Calculated properties

| Crystal | Symmetry | Functional | B0 [GPa] |
|---|---|---|---|
| orthorhombic CuIrWNb | Pmm2, no. 25 | PET-OMat-S (machine-learned potential) | 234 |
| tetragonal GaZnRu4Sc2 | P4/mmm, no. 123 | MACE-MPA-0 (machine-learned potential) | 146 |
| In6P3As2Sb | Pmm2 | PET-MAD-S 1.6 (machine-learned potential) | 58 |
| rhombohedral BiK3F6 | R3, no. 146 | SevenNet-l3i5 (machine-learned potential) | 27 |
| Zn2SnGe2O8 | C2/m | MACE-MPA-0+D3(BJ) (machine-learned potential) | 136 |
| monoclinic In2AlTi6N3 | C2/m, no. 12 | SevenNet-0 (machine-learned potential) | 143 |
| rhombohedral LiNaKP | R3m, no. 160 | PET-OMat-S (machine-learned potential) | 17 |
| tetragonal Ni2TiCoN | P4/mmm, no. 123 | MACE-MPA-0 (machine-learned potential) | 177 |
| orthorhombic GaAl2Ag3Sc3Li3 | Imm2, no. 44 | PBEsol | 83 |
| triclinic AlPOS3 | P1, no. 1 | MACE-MPA-0 (machine-learned potential) | 24 |
| hexagonal CoTiGe | P63/mmc, no. 194 | PBEsol | 183 |
| cubic Au3Rh | Pm-3m, no. 221 | PET-OMAD-S (machine-learned potential) | 188 |